Crystal; Symmetry; Case; Functional; Remark; Result
the gas-phase ligand exchange Rh(C2H4)2Cp + Al(CH3)3 → Rh(C2H4)2(CH3) + Al(CH3)2Cp; -; -; ωB97X-D3(BJ); -; "ΔS_rxn at 298 K and 1 bar 11.9 J/(mol K); ZPE contribution to the enthalpy of reaction -1.8 kJ mol⁻¹"
NH adsorbed on Co/Si-terminated CoSi2(110); -; -; rev-vdW-DF2; -; "total net Bader charge summed over the adsorbate atoms -1.46 e; work function change upon adsorption at one adsorbate per 1.21 nm² -0.25 eV; highest unscaled harmonic adsorbate frequency ω_max 3446 1/cm"
hydrogen interstitial (H_i) in amorphous In-Ga oxide with In:Ga = 3:1; -; averaged across samples; DD-PBE0 + transition-state theory with r²SCAN prefactors; "a learned potential made the glass; the activation energy is too high, to judge by measurements"; Arrhenius E_a of defect diffusivity D, charge +1, 100–400 °C 1.22 eV
silicon-I; -; iron–aluminum defect pair (Feᵢ–Al_Si), charge +1, spin 2, about Cs symmetry, nucleus: Si with 4 Si at 2.36 to 2.40 Å and 1 Fe at 2.90 Å, 2.9 Å from the atom with the most spin, mean of 2 alike; HSE06; -; "site spin magnetisation (Voronoi-cell integration) 0.006 electrons; l = 0 projected spin population in the atom's PAW sphere 0.002 electrons; p-projected spin magnetization within the atom's PAW sphere 0.002 electrons; N_d↑ − N_d↓ in the atom's PAW sphere 0.002 electrons"
the gas-phase dissociation CHFBr2⁺ (rearranged) → CHBr2 + F⁺; -; -; ωB97M-V//ωB97X-D3(BJ); not checked against measurements; energy of dissociation at 0 K 11.76 eV
IrCl₃···SiH₄ precursor complex on the gas-phase oxidative-addition pathway to IrH(SiH₃)Cl₃; -; triplet electronic state; ωB97M-V//ωB97X-D3(BJ); "not checked against measurements; strong spin-orbit coupling is left out"; H(298 K) − ΣH(free reactants, 298 K) -3.8 kJ mol⁻¹
Cu (100), bare; -; "reaction HfCl4 → HfCl3* + Cl* at a full inhibitor layer of aniline (bound by aniline → C6H6N* + ½ H2; 3.9 per nm²), less one molecule per cell,, 1.01 nm² supercell, gas pressure 10 Pa"; transition-state theory on rev-vdW-DF2//r²SCAN+rVV10; "not checked against measurements; the product can fall back, so it assumes a further step that takes 1 s; with estimated vibrations"; "log10 of the net rate per site in s⁻¹ at 150 °C, ignoring competing reactions -5.9; log10 of the net rate per site in s⁻¹ at 250 °C, ignoring competing reactions -4.6; log10 of the net rate per site in s⁻¹ at 350 °C, ignoring competing reactions -4.6"
amorphous Y2O3; -; -; DD-PBE0 on r²SCAN+rVV10 cells; a learned potential made the glass; calculated tail-to-tail band gap 6.10 eV
CH₂CCH₂ surface species on an WSi₂(112) slab (tetragonal, Si-terminated); -; -; optB88-vdW//rev-vdW-DF2; the same calculation in rev-vdW-DF2 missed its lab check on binding energies; "harmonic Gibbs free energy of adsorption at 10 Pa and 200 °C -0.60 eV; harmonic Gibbs free energy of adsorption at 10 Pa and 300 °C -0.32 eV; harmonic Gibbs free energy of adsorption at 10 Pa and 400 °C -0.04 eV"
gas-phase dissociative ionization e⁻ + tBuCOOH → (CH3)2CC(O)OH⁺ (rearranged) + CH3 + 2 e⁻; -; parent molecule: pivalic acid; r²SCAN-D4//ωB97X-D3(BJ); -; thermodynamic threshold (T = 0 K) 10.13 eV
the gas-phase ligand exchange Hf(CH3O)4 + AlH3 → HfH(CH3O)3 + AlH2(CH3O); -; -; PBE0-D3(BJ)//ωB97X-D3(BJ); not checked against measurements; enthalpy change from reactants to products at 298 K 23.5 kJ mol⁻¹
reaction Al(N(CH3)2)* + H* → Al* + HN(CH3)2* on Al-terminated Al3Ta(110); -; -; optB88-vdW//rev-vdW-DF2; "the same calculation in rev-vdW-DF2 missed its lab check; a lower minimum lies just before the saddle"; activation energy relative to the separately adsorbed reactants 1.03 eV
NbN (niobium nitride); P-6m2, #187; Si dissolved, chemical potentials bounded by the elemental phases or spontaneous vacancy formation, competing compounds not considered; optB86b-vdW on r²SCAN geometries; not checked against measurements; "activation energy for interstitial diffusion at equilibrium under Nb-rich conditions, referenced to the most stable site 6.98 eV; activation energy for interstitial diffusion at equilibrium under N-rich conditions, referenced to the most stable site 8.63 eV"
Re(0001) at a terrace loading of 5.7 Cl/nm²; -; etch step *ReCl3 + *Cl → ReCl4(g) (the Re is an adatom, and takes Cl from the terrace), A = 1.05 nm² per surface cell; RPBE//r²SCAN+rVV10; "not checked against measurements; the open-shell product is less sure"; overall barrier including desorption (largest rise from any state to a later one) 2.06 eV
isolated neutral B–As atom pair; -; lowest potential curve found, separated-atom asymptote set to zero; scalar-relativistic CCSD(T); not checked against measurements; "interatomic potential at 0.35 Å 972.9 eV; interatomic potential at 0.4 Å 700.5 eV; interatomic potential at 0.45 Å 503.0 eV; interatomic potential at 0.5 Å 364.8 eV; interatomic potential at 0.6 Å 201.7 eV; interatomic potential at 0.7 Å 119.2 eV"
gaseous benzotriazole; -; N atom (bonded to 2 N), isolated molecule; PBEsol ΔSCF on r²SCAN+rVV10 geometries; -; "N 1s binding energy (referenced to the vacuum level, calibrated to one measured line) 406.22 eV; XPS chemical shift of N 1s vs. N bonded to 3 H in NH₃(g) 0.70 eV"
gas-phase dissociation AsH(CF3)⁺ (rearranged) → AsH⁺ + CF3; -; -; ωB97M-V//ωB97X-D3(BJ); not checked against measurements; energy of dissociation at 0 K 3.24 eV
isolated neutral Se–Rh atom pair; -; spin-polarized (unrestricted), lowest state found; scalar-relativistic r²SCAN; -; "mean-square total spin ⟨S²⟩ at a distance of 1.3 Å 3.76; mean-square total spin ⟨S²⟩ at a distance of 1.4 Å 3.76; mean-square total spin ⟨S²⟩ at a distance of 1.5 Å 0.76; mean-square total spin ⟨S²⟩ at a distance of 1.6 Å 0.76; mean-square total spin ⟨S²⟩ at a distance of 1.8 Å 3.75; mean-square total spin ⟨S²⟩ at a distance of 2 Å 3.76"
OH-terminated α-cristobalite SiO₂(101) with 4.9 OH nm⁻² as single silanols; -; "reaction O-WF5* + H → O-WF4* + HF (ligand's removal by a hydrogen atom; following O-H* + WF6 → O-WF5* + HF; the grafted W is bonded to one O of the surface), lateral cell size 1.63 nm²"; HSE06-D3(BJ)//r²SCAN+rVV10; "not checked against measurements; no other adsorption site was searched"; energy of adsorption of the unreacted species (exothermic taken as negative) -0.01 eV
(111) face of TiN with a full O adlayer, one-third H-capped, occupying the positions of the missing next N layer; -; "N atom (in F2N; bonded to 2 F, and to Ti of the surface) of reacted NF3 (split into F2N (on Ti) and F (on Ti)), coverage = 1.08/nm2"; r²SCAN+rVV10; "an idealized termination; other products may be lower"; "N-F bond length (min) 1.41 Å; largest bonded N–F distance 1.49 Å; adsorbate–surface N–Ti bond length 2.12 Å; height above the topmost non-hydrogen atom of the adsorbate-free surface 2.7 Å"
elementary step cyclo-C6* → open-chain C6* over Mo(110); -; chain-C6: a chain of bare carbon atoms, ring-C6: a ring of bare carbon atoms; harmonic transition-state theory on rev-vdW-DF2; "this method missed its lab check on barriers; the saddle has no imaginary mode on a rigid slab; the barrier may be too low, as DFT didn't follow the whole path"; "log10(k_f/s⁻¹) at 200 °C 5.8; log10(k_f/s⁻¹) at 300 °C 7.1; log10(k_f/s⁻¹) at 400 °C 8.1; log10 of the reverse rate constant in s⁻¹ at 300 °C -3.2"
dissociative attachment process e + RuFCl → F + RuCl⁻ in the gas phase; -; -; B2GP-PLYP-D3(BJ)//ωB97X-D3(BJ); not checked against measurements; thermodynamic threshold (T = 0 K) 3.43 eV
TaAs (tantalum arsenide); I4₁md, #109; free-standing (112) slab, 1.8 nm thick,, 16 at. layers, dissimilar faces, top Ta-term., T = 300 K, I ∥ [1-10], atomic-sphere-projected; r2SCAN; "magnetic here, unlike the bulk, perhaps spuriously; functionals differ widely on its moments; very sensitive to the Fermi level"; "G_layer/G_total (ballistic, layer 7 from the top, Ta) 5.4 %; G_layer/G_total (ballistic, layer 8 from the top, As) 0.8 %; G_layer/G_total (ballistic, layer 9 from the top, Ta) 4.7 %; G_layer/G_total (ballistic, layer 10 from the top, As) 0.6 %; G_layer/G_total (ballistic, layer 11 from the top, Ta) 4.5 %; G_layer/G_total (ballistic, layer 12 from the top, As) 0.8 %"
diffusion of the O vacancy along the (10-14) twin boundary in corundum Al2O3; -; with charge +2; DD-PBE0; "not checked against measurements; no finite-size charge correction; the two grains differ in potential"; "migration energy along [-12-10] 1.04 eV; migration energy along [-2021] 0.90 eV; lowest-direction migration energy relative to bulk -1.00 eV"